amorphous Ga-Zn-O with Ga:Zn = 2:1, O atom (neighbours Ga at 1.84 Å (which has 4 O), Ga at 1.87 Å (4 O), Ga at 2.13 Å (4 O); 4.8 Å from the defect) at an O vacancy holding one H (charge 0; as H on metal; the missing O was bonded to 3 Ga; nearest metals Ga at 1.5 Å, Ga at 2.0 Å, Ga at 2.7 Å, Zn at 2.8 Å and Zn at 3.4 Å)
functional: HSE06 on r²SCAN geometries
remark: a learned potential made the glass; this form is never the stable one in HSE06
net s spin on the atom (in its PAW sphere): 0.018 electrons
net p spin on the atom (in its PAW sphere): 0.059 electrons

BaRu2Ge2 in No. 70, structure optimized with r2SCAN, axes chosen so that c > b > a
functional: LAK
ballistic conductance per area (across the (111) plane): 0.135 ×10¹⁵ S/m²

clean rutile TiO2(110), N atom (in C2H6N; bonded to 2 C, and to Ti of the surface) of the adsorbed product of the step Hf(NMe2)4 → Hf(NMe2)3* + NMe2*, surface coverage 0.87 nm⁻²
functional: PBEsol ΔSCF on r²SCAN+rVV10 geometries
remark: its lab check passed, but had no case like this; the product may have lower forms
core-level N 1s binding energy (from the vacuum level of the adsorbate-free surface, calibrated to one measured line): 403.68 eV

TiI3* dissociation to TiI2* + I* on the Ti5Si3(0001) surface exposing both Si and Ti
functional: rev-vdW-DF2
remark: the saddle is mainly another motion than the bond's breaking
Ti-I distance in the transition state (breaking bond): 2.93 Å
magnitude of the transition state's imaginary frequency (rigid slab): 10 cm-1
net Bader charge on the adsorbate in the transition state: -0.43 e
zero-point correction to the forward barrier: 0.00 eV